Computed values

1. CaHfO₃/PbTiO₃ heterojunction on a (001) SrTiO₃ substrate: a dielectric-dependent hybrid with spin–orbit coupling valence band offset (first layer relative to the second layer) -1.426 eV, calculated bandgap of the first layer 6.712 eV, calculated bandgap of the second layer 2.410 eV
2. CdSeTe (Te fraction 0.75)/InSb heterojunction on a (110) InSb substrate: HSE06 with spin–orbit coupling (remark: this method failed a lab check: barrier for electrons) conduction band offset (second layer relative to the first layer) -0.179 eV
3. ZrB₂(0001) covered by FeRh(111): r2SCAN+rVV10 interface separation energy 4.82 J m⁻², minimum atom–atom distance between film and substrate 1.98 Å, contact potential difference -1.46 eV
4. Mo₀.₇₅W₀.₂₅Se₂/ZrNBr heterobilayer: r2SCAN+rVV10 with HSE06 band edges (remark: this method failed a lab check: barrier for holes) valence band offset (bottom layer relative to the top layer) -1.509 eV